Calculations on hexagonal potassium nickel chloride (KNiCl3) (space group P6_3/mmc, #194) with r2SCAN+rVV10 yield a calculated band gap of 2.5 eV. With DFT (r2SCAN), we obtain for orthorhombic manganese cobalt nickel germanide (Mn4CoNiGe4) (space group Pmn2_1, #31) a volume per atom of 14 Å^3/atom. Calculations on Mg3Pt4Cd (space group P4/mmm) with DFT (r2SCAN) yield a volume per atom of 16 Å^3/atom. With DFT (r2SCAN), we obtain for tetragonal thorium nickel silicide (ThNi8Si5) (space group I4/mcm, #140) a volume per atom of 12 Å^3/atom. With DFT (r2SCAN), we obtain for double perovskite Ca2O6WZn a bulk modulus B0 of 156 GPa. With HSEsol, we obtain for monoclinic Br2CaCu2Te (space group C2/m, #12) a volume per atom of 27 Å^3/atom. Calculations on tetragonal potassium platinum bromide (K2PtBr4) (space group P4/mmm, #123) with r2SCAN+rVV10 yield a volumetric mass density of 4.33 g cm⁻³, an energy above the convex hull of competing phases of 36 meV atom⁻¹ and a cohesive energy (E_coh) of 3.25 eV per atom. With hybrid DFT (HSE06), we obtain for orthorhombic potassium iron selenide (K2FeSe2) (space group Ibam, #72) a calculated smallest valence-to-conduction band separation at the same k-point of 2.98 eV and a volumetric mass density of 3.23 g cm⁻³. With r2SCAN+U, we obtain for monoclinic rubidium molybdenum fluoride (RbMo3F6) (space group C2/m, #12) a calculated band gap of 1.2 eV. Experimentally, HgIn2Se4 (defect chalcopyrite, I-4) has a density of 6.3 g/cm³. Calculations on HgIn2Se4 (space group Fd-3m) with r2SCAN+rVV10 yield a volumetric mass density of 6.67 g cm⁻³, an energy above the convex hull of competing phases of 6 meV atom⁻¹ and a cohesive energy (E_coh) of 2.98 eV per atom. With DFT (r2SCAN), we obtain for tetragonal calcium platinum germanide (CaPt2Ge2) (space group I4/mmm, #139) a calculated band gap of 0.0 eV. With DFT (r2SCAN), we obtain for tetragonal gadolinium cobalt phosphide (GdCo2P2) (space group I4/mmm, #139) a shear modulus of 108 GPa and a Young modulus of 262 GPa.